Simulation summary

PBEsol ΔSCF on r2SCAN+rVV10 geometries predicts that a W atom (in Cl2H2O2W; bonded to 2 O and 2 Cl, and to 2 O of the surface) of the adsorbed product of the step O-WCl3(OH)* + H2O → O-WCl2(OH)2* + HCl (earlier: WCl5 binds at O-H and loses Cl as HCl, then H2O replaces the grafted group's Cl with OH, releasing HCl) on hydroxylated α-cristobalite SiO2(101) (single silanols, 4.9 OH/nm²) (surface coverage 0.61 nm⁻²) (remark: not checked against measurements; the product may have lower forms; about the mean of a spin-split line; less sure for a transition metal in a compound) has a W 4f7/2 chemical shift referenced to the tungsten atom bonded to 6 F in the free WF6 molecule of -4.60 eV.
RPBE ΔSCF on r2SCAN+rVV10 geometries predicts that a W atom (in Cl4W; bonded to 4 Cl, and to N of the surface) of the adsorbed product of the step WCl5 → WCl4* + Cl* on bare TiN(100) (coverage 0.86 per nm²) (remark: not checked against measurements; may be in another magnetic state; the product may have lower forms; less sure for a transition metal in a compound) has a shift in W 4f7/2 core ionisation energy (binding energy plus adsorbate-free surface work function) relative to tungsten attached to 6 F in WF6 gas of -10.66 eV.
HSE06 ΔSCF on r2SCAN+rVV10 geometries predicts that a W atom (in F4W; bonded to 4 F, and to 3 Ge of the surface) of the adsorbed product of the step WF5* → WF4* + F* (earlier: WF6 dissociates at its bond to F) on bare Ge(100) in the p(2×2) buckled-dimer reconstruction (surface coverage 0.78 nm⁻²) (remark: not checked against measurements; the product may have lower forms; less sure, as electrons probably drifted into a level that the hole pulls down; less sure for a transition metal in a compound) has a W 4f7/2 chemical shift referenced to the tungsten atom bonded to 6 F in the free WF6 molecule of -7.41 eV.
r2SCAN ΔSCF on r2SCAN+rVV10 geometries gives a W atom (in Cl3W; bonded to 3 Cl, and to 6 Al of the surface) of the adsorbed product of the step WCl4* → WCl3* + Cl* (earlier: WCl5 dissociates at its bond to Cl) on bare Al(111) (coverage 0.91 per nm²) (remark: not checked against measurements; the product may have lower forms; less sure for a transition metal in a compound) a shift in W 4f7/2 core ionisation energy (binding energy plus adsorbate-free surface work function) relative to tungsten attached to 6 F in WF6 gas of -11.07 eV, an initial-state W 4f7/2 binding energy shift (vs. W bound to 6 F in gaseous WF6, work function of the adsorbate-free surface added) of -6.77 eV and a final-state (FS) term of the W 4f7/2 CLS (ref. W bound to 6 F in WF6 gas, adsorbate-free surface WF added) of -4.30 eV.
RPBE ΔSCF on r2SCAN+rVV10 geometries predicts that a W atom (in Cl4W; bonded to 4 Cl, and to 5 Co of the surface) of reacted WCl6 (split into Cl4W (on Co) and 2 × Cl (on Co)) on adsorbate-free Co(0001) (surface coverage 1.19 nm⁻²) (remark: not checked against measurements; other products may be lower; about the mean of a spin-split line; less sure for a transition metal in a compound) has a shift in W 4f7/2 core ionisation energy (binding energy plus adsorbate-free surface work function) relative to tungsten attached to 6 Cl in WCl6 gas of -5.82 eV.